Task: estimate the PBE result for ordered Cd0.5Mg0.5O (P3m1) (remark: doubtful).
Answer: average ε_∞ 4.584 and static refractive index n(0) averaged over directions 2.141

Task: estimate the r²SCAN+D3(BJ) result for ordered Al0.5In0.5N (Cm) (-0.75% biaxial strain parallel to (001)).
Answer: average ε_∞ 5.540 and static refractive index n(0) averaged over directions 2.354

Task: estimate the LDA result for Ca2AsCl (P3m1) (-1.5% biaxial strain parallel to (0001)).
Answer: average ε_∞ 5.336

Q: What does PBE+D3(BJ) give for O1-NiO2 (P-3m1) (+1.5% biaxial strain in the (0001) plane, other dimensions held) (remark: doubtful)?
A: The average ε_∞ is 13.55.